Computed values

Q: What does HSE give for As₅In₁₀N₂PSb₂ [Pm]?
A: The DOS near EF (about ±0.4 eV) is 0.061 states/eV per atom.

Q: What does r2SCAN+rVV10 give for Sb_Si (site 2 of 2) in GeNi₂Pt₄Si₂ [Pm] (1 in 8)?
A: The DOS near EF (about ±0.4 eV) is 0.237 states/eV per atom.

Task: estimate the r²SCAN result for the AuLa₂Pt₂ (101) surface [P4/mbm] (12.1 Å film) (remark: doubtful).
Answer: DOS near EF (about ±0.2 eV) 0.575 states/eV per atom

Q: What does GGA-PBEsol give for the (10-10) surface of Zr3Ti3SiAs2 [P-62m] (12.0 Å film)?
A: The γ_surf is 2.1 J m⁻².

Task: estimate the GGA-PBEsol result for neutral Vac_Ga (site 4 of 4) in As₆Ga₅In₃P₂ [C2] (32-atom cell, from the pure elements).
Answer: formation enthalpy 3.2 eV

Q: What does GGA-PBEsol give for W_Ti (12-fold site) in CGa₂Ti₆ [P4/mmm] (1 in 24)?
A: The DOS near EF (about ±0.4 eV) is 0.982 states/eV per atom.

Q: What does r²SCAN give for AlGa₂N₃ [Pm]?
A: The unit-cell edge length a is 5.455 angstrom, the unit cell dimension b is 3.151 angstrom and the length of lattice vector c is 7.716 angstrom.

Q: What does HSE06+D3(BJ) give for Pb_In in Ga₇InS₂Se₆ [P3m1] (1 in 4) (remark: doubtful)?
A: The calculated largest gap near EF is 0.542 eV, the cell spin magnetic moment is 0.500 μ_B and the largest on-site spin moment is 0.115 μ_B.

Task: estimate the r²SCAN result for Fe_V in CsCl-type RuV (6.25% Fe).
Answer: unit-cell edge length a 2.992 angstrom, mean dopant–neighbour distance over the 8 closest atoms 2.635 angstrom and atomic volume change ΔΩ/Ω0 0.616 %

Q: What does WC give for the (010) surface of Pb3SSe2 [P21/m] (6.4 Å film)?
A: The electron affinity χ is 3.9 eV.

Task: estimate the r2SCAN+D3(BJ) result for P substituting for C (next to 3 H) in H6NC2OCl [P21/m] (1 in 8).
Answer: cell spin magnetic moment 1 μ_B and largest on-site spin moment 0.183 μ_B

Task: estimate the GGA-PBEsol result for Hf₂Si₄Ti₃ [P2₁/c].
Answer: E_f -1.0 eV/atom